At the r2SCAN level, IrCuGa$_3$ (C2/m, #12) shows a stiffness matrix element C$_{46}$ of -1.1 GPa. According to r2SCAN, Co$_4$RhS$_8$ (C2/m, #12) has a ⟨ε$_2$^inter⟩ (800–2500 nm) of 19. According to r2SCAN+rVV10, ReSbOF$_9$ (P2$_1$/c, #14) has a closest Re–O contact distance of 1.64 Å, a closest Re–F contact distance of 1.83 Å and a closest Sb–F contact distance of 1.86 Å. According to r2SCAN, Y$_2$ZnGa (Fm$\bar{3}$m, #225) has a 4d-projected electron count per Y site in the occupied bands of 2.3, an Y 4d-band center vs. E$_F$ (occupied states) of -1.93 eV, a 3d-projected electron count per Zn site in the occupied bands of 9.9, a Zn 3d-band center vs. E$_F$ (occupied states) of -7.35 eV, a 4s-projected electron count per Ga site in the occupied bands of 1.2 and a Ga 4s-band center vs. E$_F$ (occupied states) of -6.36 eV. At the r2SCAN level, NbAl$_{10}$ (Fd$\bar{3}$m, #227) shows an unscreened intraband plasma energy of 2.40 eV, a lowest plasmon energy ħω_pl of 16.20 eV, a plasmonic quality factor −ε$_1$/ε$_2$ at 633 nm of 0.20, an absorptance averaged over the solar spectrum in the opaque limit of 33 %, a visible light transmission (VLT) through a 10 nm film of 12 % and a ⟨ε$_2$^inter⟩ (800–2500 nm) of 65. According to r2SCAN, TmNiGe$_2$ (Cmcm, #63) has a modulus of elasticity in shear of 39.1 GPa, a Young's modulus of 105 GPa, a Poisson coefficient of 0.35, a density of 9.07 g/cc, a hydrostatic bulk modulus of 112 GPa and a universal anisotropy of 0.90. According to r2SCAN, LaGa4 (I4/mmm) has a shortest Ga–Ga bond length of 2.47 Å and a closest La–Ga contact distance of 3.37 Å. According to r2SCAN, Mg$_2$(O$_2$)F$_5$ (Cmmm, #65) has a 2p-projected electron count per O site in the occupied bands of 3.4, a DOS-weighted average of E − E$_{VBM}$ over occupied O 2p states of -6.66 eV, a 2p-projected electron count per F site in the occupied bands of 5.8 and a DOS-weighted average of E − E$_{VBM}$ over occupied F 2p states of -1.50 eV. According to r2SCAN, CuNi$_3$Sn$_2$S$_8$ (Imm2, #44) has a formation energy per atom of -0.45 eV/atom. At the r2SCAN level, LuTiO$_3$Br (C2/m, #12) shows an EFG tensor eigenvalue V$_{zz}$ for Lu of -26.1 ×10²¹ V/m², a η$_Q$(Lu) of 0.39, a Lu quadrupolar coupling constant C$_Q$ (absolute value) of 2207 MHz, a highest ν$_{NQR}$(Lu) of 465 MHz, an EFG tensor eigenvalue V$_{zz}$ for Ti of -3.39 ×10²¹ V/m² and a η$_Q$(Ti) of 0.82. According to r2SCAN, Dy3PbC (Pm-3m) has an intraband plasma frequency of 3.37 eV, a root-mean-square Fermi velocity of 4.99 ×10⁵ m/s and a ρ·λ of 21.7 ×10⁻¹⁶ Ω m². At the r2SCAN level, Ca$_3$GaN$_3$ (P2$_1$/c, #14) shows an average Bader volume of Ca of 12.8 Å^3, an average Bader volume of Ga of 10.2 Å^3 and an average Bader volume of N of 18.4 Å^3. According to r2SCAN, MnCr2C (Cmcm) has a bulk modulus of 149 GPa. At the r2SCAN+U+rVV10 shifted to the HSE06 gap level, PbMgMnBr$_6$ (P$\bar{3}$1c, #163) shows an E$_{onset}$ (direct absorption, α = 1/μm) of 4.08 eV, a theoretical absorption threshold measured from the band-gap energy of 0.08 eV, an E$_{onset}$ (direct absorption, α = 10/μm) of 4.30 eV, a linear absorption coefficient (direct transitions, 589 nm) of 0.00 per μm and an ideal solar cell efficiency for a 0.5 μm thick absorber with direct absorption only of 0.0 %. According to r2SCAN, La$_2$Pd$_9$Ga (Cmmm, #65) has an intraband plasma frequency of 3.52 eV, a root-mean-square Fermi velocity of 4.59 ×10⁵ m/s, a ρ·λ of 19.3 ×10⁻¹⁶ Ω m², a smallest principal plasma frequency of 2.98 eV, a Drude plasma energy (maximum over directions) of 4.12 eV and a resistivity × MFP along the best axis of 14.3 ×10⁻¹⁶ Ω m². At the r2SCAN level, LiNi$_2$Si (Fm$\bar{3}$m, #225) shows an interband part of Im ε(ω) at a photon energy of 0.5 eV of 13, an interband part of Im ε(ω) at a photon energy of 0.75 eV of 6.5, an interband part of Im ε(ω) at a photon energy of 1 eV of 7.2, an interband part of Im ε(ω) at a photon energy of 1.25 eV of 8.7, an interband part of Im ε(ω) at a photon energy of 1.5 eV of 9.0 and an interband part of Im ε(ω) at a photon energy of 2 eV of 9.3. At the r2SCAN level, Ni$_3$GaB (P6$_3$/mmc, #194) shows an EFG tensor eigenvalue V$_{zz}$ for Ni of 1.43 ×10²¹ V/m², a η$_Q$(Ni) of 0.42, a Ni quadrupolar coupling constant C$_Q$ (absolute value) of 5.62 MHz, a highest ν$_{NQR}$(Ni) of 2.89 MHz, an EFG tensor eigenvalue V$_{zz}$ for Ga of -11.0 ×10²¹ V/m² and a η$_Q$(Ga) of 0.00. At the r2SCAN+U level, Li$_2$MnF$_6$ (P$\bar{3}$m1, #164) shows a net magnetization of 0.39 T. At the r2SCAN level, Ta$_3$Nb$_2$B$_6$ (Cmmm, #65) shows an energy width ΔE of the hyperbolic window of 0.00 eV and a ⟨ε$_2$^inter⟩ (800–2500 nm) of 38. At the r2SCAN level, MgGa$_2$TeSe$_6$ (C2/c, #15) shows a r2SCAN gap without SOC of 1.03 eV. According to r2SCAN, Ba$_2$CrTaS$_6$ (R$\bar{3}$m, #166) has an average Bader volume of Ba of 26.4 Å^3, an average Bader volume of Cr of 9.4 Å^3, an average Bader volume of Ta of 11.6 Å^3 and an average Bader volume of S of 26.2 Å^3. According to r2SCAN, TiRuRhIr (Pmmm, #47) has an intraband plasma frequency of 6.65 eV, a root-mean-square Fermi velocity of 4.77 ×10⁵ m/s, a ρ·λ of 5.91 ×10⁻¹⁶ Ω m², a smallest principal plasma frequency of 6.33 eV, a Drude plasma energy (maximum over directions) of 6.85 eV and a resistivity × MFP along the best axis of 5.52 ×10⁻¹⁶ Ω m². At the r2SCAN+rVV10 level, Sr$_2$SnSb$_4$ (P$\bar{4}$m2, #115) shows an interband part of Im ε(ω) at a photon energy of 0.5 eV of 11, an interband part of Im ε(ω) at a photon energy of 0.75 eV of 10, an interband part of Im ε(ω) at a photon energy of 1 eV of 9.8, an interband part of Im ε(ω) at a photon energy of 1.25 eV of 7.0, an interband part of Im ε(ω) at a photon energy of 1.5 eV of 8.4 and an interband part of Im ε(ω) at a photon energy of 2 eV of 8.5. At the r2SCAN level, Mg$_4$AlB$_{10}$ (P6/mmm, #191) shows an electronic DOS at the Fermi energy of 0.18 per eV per atom. At the r2SCAN level, MgTi$_2$Pt$_2$ (P4/mbm, #127) shows a DOS(E$_F$) (with SOC) of 0.45 per eV per atom and a binding energy per atom relative to free atoms (SOC included) of 5.09 eV/atom. According to r2SCAN, V2Fe3Al3 (Immm) has a logarithmic volume derivative of the magnetic moment of 2.34 and a hydrostatic bulk modulus of 123 GPa. At the r2SCAN level, Ba$_2$Zn$_2$B$_6$O$_{13}$ (P$\bar{1}$, #2) shows a stiffness matrix element C$_{44}$ of 15.6 GPa, a stiffness matrix element C$_{55}$ of 16.3 GPa, a stiffness matrix element C$_{66}$ of 52.3 GPa, a stiffness matrix element C$_{14}$ of 6.7 GPa, a stiffness matrix element C$_{15}$ of 14.8 GPa and a stiffness matrix element C$_{16}$ of 14.3 GPa. At the r2SCAN level, MgRh$_2$Al (P4/mmm, #123) shows an EFG tensor eigenvalue V$_{zz}$ for Al of -0.44 ×10²¹ V/m², a η$_Q$(Al) of 0.00, an Al quadrupolar coupling constant C$_Q$ (absolute value) of 1.57 MHz and a highest ν$_{NQR}$(Al) of 0.472 MHz. According to HSE06, C$_{14}$H$_9$Cl$_3$N$_2$OS (P$\bar{1}$, #2) has a theoretical band-gap energy of 4.06 eV. According to r2SCAN, ZrCu3Ge2 (C2/m) has an intraband plasma frequency of 3.75 eV, a root-mean-square Fermi velocity of 5.80 ×10⁵ m/s, a ρ·λ of 21.1 ×10⁻¹⁶ Ω m², a smallest principal plasma frequency of 3.36 eV, a Drude plasma energy (maximum over directions) of 4.16 eV and a resistivity × MFP along the best axis of 17.7 ×10⁻¹⁶ Ω m². At the r2SCAN level, LaV2Ir2 (I4/mmm) shows an interband part of Im ε(ω) at a photon energy of 0.5 eV of 61, an interband part of Im ε(ω) at a photon energy of 0.75 eV of 44, an interband part of Im ε(ω) at a photon energy of 1 eV of 30, an interband part of Im ε(ω) at a photon energy of 1.25 eV of 27, an interband part of Im ε(ω) at a photon energy of 1.5 eV of 25 and an interband part of Im ε(ω) at a photon energy of 2 eV of 24. According to HSE06, GaSb$_4$F$_{13}$ (I$\bar{4}$, #82) has a theoretical smallest direct gap of 5.91 eV, a theoretical band-gap energy (incl. SOC) of 5.73 eV and a theoretical minimum vertical band gap in the presence of SOC of 5.86 eV.